| formula | system | theory | remark | result |
|---|---|---|---|---|
| reaction Rh(CH2CHCHCH2)(Cp)* → Rh(cyclo[CCHCHCHCH])(CH2CHCHCH2)* + H* on Rh(100) | - | harmonic transition-state theory on RPBE//rev-vdW-DF2 | an adsorbate's ring lies on the surface, and has nearly left its metal; it probably has a faster way to split | log₁₀ of the forward rate constant k_f (s⁻¹) at 200 °C 8.1; log₁₀ of the forward rate constant k_f (s⁻¹) at 300 °C 8.9; log₁₀ of the forward rate constant k_f (s⁻¹) at 400 °C 9.5; log10(k_rev/s⁻¹) at 300 °C, per site at unit coverages 0.8 |
| c-boron nitride | carbon replacing nitrogen next to magnesium replacing boron (CN–MgB), charge +1, spin 1/2, about C1 symmetry, nucleus: C with 3 B at 1.52 to 1.61 Å, 1 N at 1.56 Å and 1 Mg at 1.92 Å, part of the defect, 3.23 Å from the atom with the most spin | r2SCAN on HSE06 geometries | probably depends on the cell's size | Voronoi spin population of the atom 0.022 electrons |